InN2H6F3 (No. 12) was studied in HSE06+D3, where its atomic volume equals 9.5 Å³/atom. InS2H (No. 31) was studied in r²SCAN (remark: without LO-TO splitting), where its highest phonon wavenumber at q = 0 (without LO–TO splitting) equals 2375 1/cm. Within r2SCAN+rVV10, the Nb-Mo-Ga compound NbMo2Ga (No. 131) is found to have an atomic volume of 15.6 Å³/atom. thallium copper selenide (TlCu2Se2) (No. 139) was studied in r2SCAN+rVV10, where its atomic volume equals 20.7 Å³/atom. In experiments on Tl2Te3 (monoclinic, Cc), the density is 7.988 g/cm³ (X-ray density, X-ray diffraction). thallium telluride (Tl2Te3) (No. 15) was studied in r²SCAN, where its mass per unit volume equals 7.55 g/cm^3, its energy relative to competing phases equals -6 meV atom⁻¹ and its atomization energy per atom equals 2.43 eV/atom. Within r²SCAN, NaLi2As (I-4m2) is found to have a formation enthalpy of -0.68 eV/atom. Within r2SCAN+rVV10, Rb2Ge2O5 (R32) is found to have an atomic volume of 19.1 Å³/atom. Within r2SCAN+rVV10, BeN6 (No. 84) is found to have a static dielectric constant of 3.8. terbium silver sulfide (TbAgS2) (No. 113) was studied in PBEsol, harmonic, where its PBEsol average force constant of silver equals 50 N/m. Within r²SCAN, lithium yttrium copper phosphide (LiYCu2P2) (No. 164) is found to have a mass per unit volume of 5.27 g/cm^3, an energy relative to competing phases of -29 meV atom⁻¹, an atomization energy per atom of 4.28 eV/atom and a DOS at the Fermi level of 0.05 per eV per atom. magnesium tin phosphide (MgSnP2) (No. 122) was studied in r2SCAN with independent particles and r2SCAN's gap, at long wavelengths, where its long-wavelength birefringence in the independent-particle approximation equals 0.039 and its static refractive index in the independent-particle approximation equals 2.94. Mg3Rh4As (Im-3m) was studied in r²SCAN, where its r2SCAN full-QHA average linear CTE at 300 K equals 14.6 ppm/K and its r²SCAN percentage of the remaining modes' thermal expansion offset at 300 K by modes that stiffen with increasing volume equals 0.0 %.